Computed values

| compound | symmetry | case | functional | hole conductivity effective mass (HSE06 bands) [m_0] |
|---|---|---|---|---|
| CuBS2 | I-42d | carriers: holes | a thermal average over PBEsol's bands (fitted to HSE06's, with spin-orbit coupling) | 0.841 |
| HfBr2 | No. 194 | carriers: holes | a thermal average over PBEsol's bands (fitted to HSE06's, with spin-orbit coupling) | 0.514 |
| HgBeTe2 | No. 122 | carriers: holes | a thermal average over PBEsol's bands (fitted to HSE06's, with spin-orbit coupling) | 0.460 |
| SmPN2 | No. 59 | - | a thermal average over PBEsol's bands (fitted to HSE06's) | 0.697 |
| CdZnTe2 | No. 122 | - | a thermal average over PBEsol's bands (fitted to HSE06's, with spin-orbit coupling) | 0.491 |
| MoSeS | No. 186 | carriers: holes | a thermal average over PBEsol's bands (fitted to HSE06's, with spin-orbit coupling) | 0.696 |
| Al2SnTe | No. 122 | carriers: holes | a thermal average over PBEsol's bands (fitted to HSE06's, with spin-orbit coupling) | 0.520 |
| MoS2 | No. 194 | carriers: holes | a thermal average over PBEsol's bands (fitted to HSE06's) | 0.633 |
| Cd2Si2AsP3 | No. 5 | carriers: holes | a thermal average over PBEsol's bands (fitted to HSE06's, with spin-orbit coupling) | 0.389 |
| B3 AlP | - | carriers: holes | a thermal average over PBEsol's bands (fitted to HSE06's, with spin-orbit coupling) | 0.684 |